Computed values

Calculations on Ta2TiCr3P3 (Amm2) with LDA (VWN) (remark: doubtful: it includes the strain energy of another functional's geometry) yield an energy of mixing from TaCrP and TiCrP in the P-62m structure of -21.24 meV/atom.